First-principles data

interstitial H in a non-crystalline In-Ga-Zn mixed oxide (In:Ga:Zn = 4:2:3 by moles of metal), mean for O sites in In1Zn2 coordination
functional: r²SCAN
remark: a learned potential made the glass; not checked against measurements
energy referenced to the average over O sites, charge +1: -0.50 eV

an O vacancy in amorphous Ga-Zn oxide (Ga:Zn = 5:1), mean over O sites bonded to 2 Ga + 1 Zn
functional: r²SCAN
remark: a learned potential made the glass; not checked against measurements
energy referenced to the average over O sites, charge +2: 0.07 eV

interstitial H in amorphous In-Ga-Zn oxide (In:Ga:Zn = 1:1:2), mean over O sites bonded to 1 In + 1 Ga + 1 Zn
functional: r²SCAN
remark: a learned potential made the glass; not checked against measurements
energy referenced to the average over O sites, charge +1: -0.16 eV

interstitial H in amorphous InGaZnO4 (cooled at 270 K/ps), mean over O sites bonded to 2 In + 2 Zn
functional: r²SCAN
remark: a learned potential made the glass; not checked against measurements
energy referenced to the average over O sites, charge +1: -0.12 eV

V_O in a-In-Ga-Zn-O (In:Ga:Zn = 1:2:1), mean for O sites in In1Ga2 coordination
functional: r²SCAN
remark: a learned potential made the glass; not checked against measurements
energy referenced to the average over O sites, charge +2: 0.11 eV

H_i defect in amorphous In-Zn oxide, cation ratio In:Zn = 1:3, mean for O sites in In2Zn1 coordination
functional: r²SCAN
remark: a learned potential made the glass; not checked against measurements
energy referenced to the average over O sites, charge +1: -0.22 eV

interstitial H in a non-crystalline In-Ga-Zn mixed oxide (In:Ga:Zn = 3:1:2 by moles of metal), mean for O sites in In2Zn2 coordination
functional: r²SCAN
remark: a learned potential made the glass; not checked against measurements
energy referenced to the average over O sites, charge +1: 0.02 eV

V_O in a-In-Zn-O (In:Zn = 1:1), mean for O sites in In3Zn1 coordination
functional: r²SCAN
remark: a learned potential made the glass; not checked against measurements
energy referenced to the average over O sites, charge +2: 0.03 eV